Simulation summary

Task: estimate the DFT (PBE) result for LaScNb2O8 (space group I-4).
Answer: lattice constant a 5.246 Å and unit-cell parameter c 11.15 Å

Q: What does DFT (PBE) give for orthorhombic HfNiSi2 (space group #31)?
A: The lattice constant a is 3.866 Å, the lattice parameter b is 5.693 Å, the unit-cell parameter c is 5.170 Å, the calculated density is 8.562 g/cm³, the avg. NN distance r_NN is 2.462 Å and the shortest interatomic distance is 2.373 Å.

Task: estimate the r2SCAN+D3(BJ) result for a phosphorus substitutional on selenium in hexagonal MoSSe (space group #187) (1 of 8 replaced).
Answer: lattice constant a 3.236 Å, unit-cell parameter c 12.50 Å, average nearest-neighbor distance at the 3-coordinate dopant site 2.377 Å and change in average atomic volume -1.257 %

Task: estimate the DFT (PBEsol) result for monoclinic Sr2MgB2S6 (space group #12).
Answer: lattice constant a 10.97 Å, lattice parameter b 6.310 Å, unit-cell parameter c 7.375 Å, calculated density 3.047 g/cm³, avg. NN distance r_NN 2.092 Å and β (conventional cell) 118.0 deg